Calculated properties

FeCo2Ni (P4/mmm), Cu substituting for Fe, 12.5% Cu | DFT-PBEsol | mean density of states in a window of roughly ±0.4 eV centred on EF: 1.038 states/eV per atom | DOS spin polarization near EF: -46.63 % | net spin magnetization integrated over the cell: 47.89 μB | max. atomic spin moment ms: 2.582 μB
tetragonal AsB2InP2 (I-4m2), neutral lithium interstitial, cell size N_atoms = 30 | DFT-PBE | mean density of states in a window of roughly ±0.4 eV centred on EF: 0.142 states/eV per atom